Calculated properties

Formula; Case; Functional; Remark; Result
ligand-exchange equilibrium [VO2(OH)2]⁻ + C2H5NO2 ⇌ [VO2(C2H4NO2)(OH)]⁻ + H2O in water; ligand, in any protonation state: glycinate; DLPNO-CCSD(T)/CBS//B3LYP-D4 plus ωB97M-V/SMD solvation with no outer waters; "not checked against measurements, and ωB97M-V/SMD's mean absolute error on binding constants is 8.1 log units; a large T1 diagnostic"; log_10 K (25 °C) 2.2
reaction [WOF(OH)2(H2O)2] + HF ⇌ [WOF2(OH)(H2O)2] + H2O in aqueous solution; -; ωB97M-V/SMD//B3LYP-D4 with 12 explicit outer waters; not checked against measurements, and ωB97M-V/SMD's mean absolute error on binding constants is 1.8 log units; "log_10 K (25 °C) 1.9; standard molar Gibbs energy of reaction at 25 °C -10.6 kJ/mol"
formation of [Si(C2H4NO2)2(OH)4]²⁻ from [Si(C2H4NO2)(OH)5]²⁻ and C2H5NO2 in aqueous solution with release of H2O; ligand, in any protonation state: glycinate; ωB97M-V/SMD//B3LYP-D4 with 12 explicit outer waters; not checked against measurements, and ωB97M-V/SMD's mean absolute error on binding constants is 1.8 log units; "log_10 K (25 °C) -0.9; standard molar Gibbs energy of reaction at 25 °C 5.4 kJ/mol"
the aqueous equilibrium [Hf(OH)4(H2O)2] + C2H5NO2 ⇌ [Hf(C2H5NO2)(OH)4(H2O)] + H2O; ligand, in any protonation state: glycinate; DLPNO-CCSD(T)/CBS//B3LYP-D4 plus ωB97M-V/SMD solvation with no outer waters; not checked against measurements, and ωB97M-V/SMD's mean absolute error on binding constants is 8.1 log units; log_10 K (25 °C) 3.5
binding of C6H6O to [MoO2(OH)2(H2O)] in water to give [MoO2(C6H5O)(OH)(H2O)2]; ligand, in any protonation state: phenolate; ωB97M-V/SMD//B3LYP-D4 with 12 explicit outer waters plus a DLPNO-CCSD(T) correction found without them; not checked against measurements, and ωB97M-V/SMD's mean absolute error on binding constants is 1.8 log units; log_10 K (25 °C) 4.0
ligand-exchange equilibrium [TaO(OH)4(H2O)]⁻ + H2O2 ⇌ [Ta(O2)(OH)4(H2O)]⁻ + H2O in water; ligand, in any protonation state: peroxide; r²SCAN-D4/SMD//B3LYP-D4 with no outer waters; not checked against measurements, and ωB97M-V/SMD's mean absolute error on binding constants is 8.1 log units; log_10 K (25 °C) 7.4
the aqueous equilibrium [B(OH)4]⁻ + H3PO4 ⇌ [B(HPO4)(OH)2]⁻ + 2 H2O; ligand, in any protonation state: phosphate; r²SCAN-D4/SMD//B3LYP-D4 with no outer waters; not checked against measurements, and ωB97M-V/SMD's mean absolute error on binding constants is 8.1 log units; log_10 K (25 °C) 12.4
reaction [RuF(OH)3(H2O)2] + HF ⇌ [RuF2(OH)2(H2O)2] + H2O in aqueous solution; -; LC-ωPBE-D3(BJ)/SMD//B3LYP-D4 with no outer waters; not checked against measurements, and ωB97M-V/SMD's mean absolute error on binding constants is 8.1 log units; log_10 K (25 °C) 4.8